Within r²SCAN, In5Sb3S (P63/mcm) is found to have an E_form of -0.1 eV per atom. Within PBE+U, CrCaOF4 (Fdd2) is found to have a computed k-mesh bandgap (can be wider than the actual bandgap, values under 0.1 eV given as 0) of 1.42 eV. Within r²SCAN, Au6In2SnSb (Pmm2) is found to have a volume per atom of 22 Å³/atom. In2Te2ClBr (Cm) was studied in vdW-DF-cx (remark: doubtful: it includes the strain energy of another functional's geometry), where its E_form equals -0.7 eV per atom. Bi3O (P63/mcm) was studied in TM (remark: doubtful), where its DOS within ~0.2 eV of E_F equals 0.299 states/eV per atom. Within PET-MAD-S 1.6 (machine-learned potential), In7As3Sb4 (R3) is found to have an isotropic shear modulus μ (Hill approximation) of 21.77 GPa, a Hill-averaged Young's modulus of 56.76 GPa, a C11 of 82.24 GPa, a C12 of 33.51 GPa, a C13 of 28.50 GPa and a C33 of 88.16 GPa. V2CrTe4 (C2/m) was studied in AM05, where its DOS within ~0.2 eV of E_F equals 0.685 states/eV per atom, its spin polarization near E_F equals 12.41 % and its largest single-site spin moment (m_max) equals 3.145 μ_B. Within B1WC, C5H6O2 (P21/c) (external pressure of 1.5 GPa) is found to have a computed minimum direct band gap of 3.914 eV. Within DFT-LDA, C28H12F4N4O2S2 (P-1) (at 4 GPa) is found to have a computed minimum direct band gap of 0.299 eV. Within DFT-LDA, Co4Ir3Ru (C2/m) (parallel magnetic moments) is found to have a volume per atom of 12 Å³/atom. AgNaBeSiSe4 (I-4) (I-4 chemical order, 100% hetero-pairs) was studied in GGA-PBEsol, where its volume per atom equals 22 Å³/atom. Within DFT-LDA, Pb4Cd2I11Br (Pm) (remark: doubtful: it includes the strain energy of another functional's geometry) is found to have an E_form of -0.9 eV per atom.